Q: What does r2SCAN meta-GGA give for ordered YNbGe₀.₅Si₀.₅ in P4mm?
A: The Bader volume averaged over Y sites is 17.4 Å3, the Bader volume averaged over Nb sites is 17.8 Å3, the Bader volume averaged over Ge sites is 28.1 Å3 and the Bader volume averaged over Si sites is 27.7 Å3.